First-principles data

r2SCAN+rVV10 run on W/1H-MoS2 free-standing monolayer with a four-S vacancy cluster made of two adjacent empty columns (one W atom), where the atom settles on the sheet (remark: this method missed its lab check) finished: absolute out-of-plane displacement from the sheet mid-plane = 1.39 angstrom
r2SCAN+rVV10 run on lone Ir atom on a free-standing 1H-MoS2 sheet, one layer thick, with Re substituting for one Mo, where the atom settles on the sheet (remark: this method missed its lab check) finished: absolute out-of-plane displacement from the sheet mid-plane = 2.60 angstrom
r2SCAN+rVV10 run on Sn adatom on free-standing 1H-MoSe2 monolayer with a Mo monovacancy, transition-state structure for through-plane migration across the sheet finished: absolute out-of-plane displacement from the sheet mid-plane = 1.76 angstrom, net Bader charge of Sn = 1.06 e, Hirshfeld moment on Sn = 0.10 Bohr magnetons, net spin moment = 2 Bohr magnetons, closest Sn–Se distance = 2.48 angstrom, deformation energy, E_def, of the 2D sheet = 1.41 eV
r2SCAN+rVV10 run on single Mn adatom on a free-standing h-BN monolayer containing a single B vacancy, transition-state structure for through-plane migration across the sheet finished: absolute out-of-plane displacement from the sheet mid-plane = 0.00 angstrom, net Bader charge of Mn = 1.51 e, Hirshfeld moment on Mn = 3.55 Bohr magnetons, net spin moment = 4 Bohr magnetons, closest Mn–N distance = 1.79 angstrom, closest Mn–B distance = 2.38 angstrom
r2SCAN+rVV10 run on one Si atom on free-standing monovacancy (V_C) graphene, at the TS for diffusion through the layer finished: distance from the centre plane of the sheet = 0.01 angstrom, net Bader charge of silicon = 2.70 e, magnetic moment in the PAW sphere of Si = 0.00 μB, shortest distance between the guest Si and the C atoms of the sheet = 1.66 angstrom, maximum displacement of the membrane atoms = 0.44 angstrom, membrane deformation energy = 1.53 eV
r2SCAN+rVV10 run on single In atom on freestanding 1T-PtSe2 monolayer with two Se vacancies at nearest sites on opposite faces, transition-state structure for through-plane migration across the sheet finished: absolute out-of-plane displacement from the sheet mid-plane = 0.00 angstrom, net Bader charge of In = 0.98 e, Hirshfeld moment on In = 0.01 Bohr magnetons, net spin moment = 1 Bohr magnetons, closest In–Pt distance = 2.47 angstrom, deformation energy, E_def, of the 2D sheet = 2.13 eV
r2SCAN+rVV10 run on single Co atom on freestanding 1T-HfSe2 monolayer with two Se vacancies at nearest sites on opposite faces, where the atom settles on the sheet (remark: this method missed its lab check) finished: absolute out-of-plane displacement from the sheet mid-plane = 0.95 angstrom
r2SCAN+rVV10 run on one Hf atom on free-standing pristine monolayer GaS, where it lands (remark: this method missed its lab check) finished: absolute out-of-plane displacement from the sheet mid-plane = 4.19 angstrom
r2SCAN+rVV10 run on single Rh atom on suspended pristine single-layer h-BN, 6% biaxial tension applied, transition-state structure for through-plane migration across the sheet finished: absolute out-of-plane displacement from the sheet mid-plane = 0.21 angstrom, net Bader charge of Rh = 0.03 e, Hirshfeld moment on Rh = 0.71 Bohr magnetons, net spin moment = 1 Bohr magnetons, closest Rh–B distance = 1.87 angstrom, closest Rh–N distance = 1.94 angstrom
r2SCAN+rVV10 run on Zn/1H-WS2 free-standing monolayer with a four-S vacancy cluster made of two adjacent empty columns (one Zn atom), transition-state structure for through-plane migration across the sheet finished: absolute out-of-plane displacement from the sheet mid-plane = 0.00 angstrom, net Bader charge of Zn = 0.21 e, Hirshfeld moment on Zn = 0.00 Bohr magnetons, net spin moment = 0 Bohr magnetons, closest Zn–W distance = 2.33 angstrom, deformation energy, E_def, of the 2D sheet = 1.96 eV
r2SCAN+rVV10 run on lone Bi atom on a free-standing 1H-MoS2 sheet, one layer thick, with Re substituting for one Mo, where the atom settles on the sheet (remark: this method missed its lab check) finished: absolute out-of-plane displacement from the sheet mid-plane = 4.48 angstrom
r2SCAN+rVV10 run on single Pd atom on freestanding 1T-SnS2 monolayer with two S vacancies at nearest sites on opposite faces, where the atom settles on the sheet (remark: this method missed its lab check) finished: absolute out-of-plane displacement from the sheet mid-plane = 0.66 angstrom
r2SCAN+rVV10 run on one Mg atom on a free-standing pristine HfSe2 monolayer with the octahedral 1T structure, where the atom settles on the sheet (remark: this method missed its lab check) finished: absolute out-of-plane displacement from the sheet mid-plane = 2.61 angstrom
r2SCAN+rVV10 run on one Au atom on free-standing pristine monolayer 1T-PtS2, at the transition state for passing through finished: absolute out-of-plane displacement from the sheet mid-plane = 1.63 angstrom, net Bader charge of Au = 0.15 e, Hirshfeld moment on Au = 0.06 Bohr magnetons, net spin moment = 1 Bohr magnetons, closest Au–S distance = 2.28 angstrom, closest Au–Pt distance = 2.55 angstrom
r2SCAN+rVV10 run on one Mo adatom on free-standing monolayer 1H-MoS2 with two S vacancies, one per face at the closest possible separation, under 2% biaxial tensile strain, transition-state structure for through-plane migration across the sheet finished: absolute out-of-plane displacement from the sheet mid-plane = 0.39 angstrom, net Bader charge of Mo = 0.25 e, Hirshfeld moment on Mo = 0.00 Bohr magnetons, net spin moment = 0 Bohr magnetons, d(Mo-Mo)_min = 2.21 angstrom, closest Mo–S distance = 2.71 angstrom
r2SCAN+rVV10 run on one W atom on free-standing pristine monolayer 1H-WSe2, at 4% biaxial tension, at the global energy minimum finished: absolute out-of-plane displacement from the sheet mid-plane = 0.00 angstrom, net Bader charge of W = 0.97 e, Hirshfeld moment on W = 0.00 Bohr magnetons, net spin moment = 0 Bohr magnetons, closest W–Se distance = 2.53 angstrom, d(W-W)_min = 2.61 angstrom